## a regular Hf-O bond near the interface of orthorhombic Hf0.5Zr0.5O2(100) on amorphous SiO2, 0.2 Å into the orthorhombic Hf0.5Zr0.5O2 from interface 1, total charge 0, reaction: among the atoms of Hf-O + HF, a step that breaks Zr-O, Hf-O, Hf-O, Hf-O, Si-O and F-H and forms Zr-O, Hf-O, Hf-O, Si-F and O-H
r2SCAN + harmonic transition-state theory results
remark: one path at one site in one model; a more direct path may be much lower; an end point may not be fully relaxed; the path dips below its end; only H's modes are counted, with one too many at the saddle; no tunnelling; not checked against measurements
kinetic isotope effect on the reverse rate, hydrogen over deuterium (at 125 °C): 2.3
kinetic isotope effect on the reverse rate, hydrogen over deuterium (at 400 °C): 1.7

## O vacancy near the interface of HfO$_{2}$/SiO$_{2}$ on Si(110), 0.9 Å into the amorphous HfO2 from interface 2, the first interface of SiO2 with HfO2, total charge +1, reaction: H in the O vacancy → the vacancy + H on a nearby anion
r2SCAN + harmonic transition-state theory results
remark: one path at one site in one model; the products have a lower arrangement; only H's modes are counted; no tunnelling; not checked against measurements
kinetic isotope effect on the reverse rate, hydrogen over deuterium (at 125 °C): 4.2
kinetic isotope effect on the reverse rate, hydrogen over deuterium (at 400 °C): 2.5

## regular N site near the Si$_{4}$O$_{5}$N$_{2}$/Si(001) interface, 0.6 Å into the Si from interface 1, total charge +1, reaction: H in a bond of the channel → H on the interface's N
r2SCAN + harmonic transition-state theory results
remark: one path at one site in one model; the products have a lower arrangement; only H's modes are counted; no tunnelling; not checked against measurements
kinetic isotope effect on the reverse rate, hydrogen over deuterium (at 125 °C): 5.1
kinetic isotope effect on the reverse rate, hydrogen over deuterium (at 400 °C): 2.7

## V_O near the interfaces of SiO$_{2}$ on polar-terminated Al$_{0.25}$Ga$_{0.75}$N, 1.4 Å into the amorphous SiO2 from interface 1, the metal face, (0001), of Al0.25Ga0.75N against SiO2, total charge +1, reaction: H in the O vacancy → the vacancy + H on a nearby anion
r2SCAN + harmonic transition-state theory results
remark: one path at one site in one model; the products have a lower arrangement; only H's modes are counted; no tunnelling; not checked against measurements
kinetic isotope effect on the reverse rate, hydrogen over deuterium (at 125 °C): 4.3
kinetic isotope effect on the reverse rate, hydrogen over deuterium (at 400 °C): 2.5

## a Ge dangling bond (backed by three Ge) near the interface of GeO2 on Ge(001), 1.5 Å into the Ge from interface 2, total charge -1, reaction: Ge-H + H in a bond of the channel → bare Ge + H2
r2SCAN + harmonic transition-state theory results
remark: one path at one site in one model; the bonds that change differ from those named; may include a change elsewhere in the stack; an end point may not be fully relaxed; the products have a lower arrangement; only H's modes are counted; no tunnelling; not checked against measurements
kinetic isotope effect on the reverse rate, hydrogen over deuterium (at 125 °C): 3.9
kinetic isotope effect on the reverse rate, hydrogen over deuterium (at 400 °C): 2.7